Calculated properties

rhombohedral Lu2SiS (R-3m, No. 166) (lattice parameters set to Sc2SiS values) was studied in WC, where its density of states within about 0.2 eV of the Fermi level equals 0.317 states/eV per atom and its mean Fermi velocity equals 4.434 10⁵ m/s.